Computed values

Compound  System  Theory  Remark  Computed minimum direct band gap [eV]
MoSSe  ultrathin sheet  GGA-PBEsol  -  1.661
S$_2$Sn  ultrathin sheet, two layers, parallel, S over Sn  HSE06+D3(BJ)  -  2.435
Bi$_2$Se$_2$Te  ultrathin sheet  HSE06@PBE  -  1.904
SSeSn  ultrathin sheet, two layers, turned 180°, S over S  HSE03  -  1.609
BiSbSe$_2$Te  ultrathin sheet, two layers, turned 180°, Se over Te  PBE0@PBE  -  1.589
InTe  ultrathin sheet  HSE  -  2.400
WSeTe  sheet, two layers, parallel, Te over Se  HSE06@PBE  -  1.560
GeBiSbTe4  sheet  HSE  -  0.821
BiSbSnTe$_4$  ultrathin sheet, two layers, turned 180°, Te over Sb  GLLB-SC  -  0.846
Bi2SeTe2  sheet, two layers, turned 180°, Te over Bi  HSE  -  0.968
ILuPTl  ultrathin sheet  HSE  -  3.412
InS  sheet, two layers, turned 180°, S over a hollow  BLYP  -  1.382
GeHgSe$_2$  ultrathin sheet  GGA-PBEsol  doubtful: the gap is so narrow that the bands may be crossed or inverted  0.255
MoSTe  sheet, two layers, parallel, Te over a hollow  HSE  -  0.846
GaS  ultrathin sheet, two layers, turned 180°, S over a hollow  HSE06@PBE  -  2.992
Sb$_2$SnTe$_4$  ultrathin sheet, two layers, parallel, Te over a deeper Te  HSE06@PBE  -  0.539
ZrSeTe  sheet, two layers, parallel, Te over a hollow  DFT-LDA  doubtful: the smearing may have much effect on the result  0.465
Ge2SbBiSe5  sheet, two layers, turned 180°, Se over Sb  HSE  -  0.691
BiSbSeTe$_2$  ultrathin sheet  DFT-LDA  -  1.067
S$_2$Zr  ultrathin sheet  DFT-LDA  -  1.563
InGaSe2  sheet, two layers, turned 180°, Se over Se  r2SCAN+rVV10  -  1.641
Sb2Te3  sheet, two layers, turned 180°, Te over Te  HSE  -  0.965
AsSbSe2Te  sheet  HSE06@PBE  doubtful  1.466
GeSb2Se4  sheet  HSE  -  0.621